When SiH3(NiPr2) adsorbed on bare Ru(0001) (coverage 0.99 per nm², reacted: split into SiC6H14N (on Ru) and 3 × H (on Ru), 3 Si-H bonds opened) is calculated with r²SCAN+rVV10 (remark: this method missed its lab check; other products may be lower), the reactive adsorption energy from the gas (negative if exothermic) is -4.65 eV. When atomic N adsorbed on amorphous SiO2 with 2.1 OSiMe3 and 2.1 OH per nm² (coverage 0.69 per nm², reacted: CH3N (with CH3 from the surface, on Si)) is calculated with HSE06-D3//r²SCAN+rVV10 (remark: not checked against measurements; one small patch, and a learned potential made the glass; the surface is metastable, as it has a lower form; other products may be lower), the reactive adsorption energy from the gas (negative if exothermic) is -3.31 eV.